r2SCAN gives P substituting for B in LuFe4B in P6/mmm (1 in 6) a density of states N(E) averaged over approximately E_F ± 0.4 eV of 0.479 states/eV per atom, a DOS spin polarization near E_F of -28.22 %, a net spin magnetisation per cell of 51.35 μB and a largest local magnetic moment (spin contribution) of 2.811 μB.

PBEsol predicts that Cs5AuO2Te in P4/mmm has a volume of 38 Å^3/atom.